Computed values

At the r2SCAN+U level, Cs₈Mn₅F₂₄ (space group P4/mmm, #123) shows an atomic volume of 19 Å3/atom.
According to PBE, monoclinic TiO has a B0 of 195 GPa.